With r2SCAN+rVV10, we obtain for La8P3OS4 in R-3m a mean Bader basin volume (La) of 22.4 Å³, a mean Bader basin volume (P) of 30.2 Å³, a mean Bader basin volume (O) of 17.6 Å³ and a mean Bader basin volume (S) of 28.5 Å³.
With r2SCAN, we obtain for Cu3Sb(PO4)4 in Pm a mean Bader basin volume (Cu) of 8.9 Å³, a mean Bader basin volume (Sb) of 9.3 Å³, a mean Bader basin volume (P) of 2.8 Å³ and a mean Bader basin volume (O) of 14.0 Å³.
With r2SCAN+rVV10, we obtain for Cs5CuP2 in P63/mmc a mean Bader basin volume (Cs) of 39.3 Å³, a mean Bader basin volume (Cu) of 23.4 Å³ and a mean Bader basin volume (P) of 42.1 Å³.
Calculations on Mn3In2Br8 in C2/m with r2SCAN+U+rVV10 yield a mean Bader basin volume (Mn) of 12.3 Å³, a mean Bader basin volume (In) of 32.7 Å³ and a mean Bader basin volume (Br) of 36.4 Å³.
With r2SCAN, we obtain for AlTaO4 in P2_1/c a mean Bader basin volume (Al) of 3.3 Å³, a mean Bader basin volume (Ta) of 8.8 Å³ and a mean Bader basin volume (O) of 12.5 Å³.
With r2SCAN, we obtain for TaNb8 in I4/mmm a mean Bader basin volume (Ta) of 19.2 Å³ and a mean Bader basin volume (Nb) of 17.9 Å³.
With r2SCAN, we obtain for BaCu2 in I4_1/amd a mean Bader basin volume (Ba) of 27.7 Å³ and a mean Bader basin volume (Cu) of 22.8 Å³.
Calculations on PtO2 in R-3m with r2SCAN+rVV10 yield a mean Bader basin volume (Pt) of 13.2 Å³ and a mean Bader basin volume (O) of 10.8 Å³.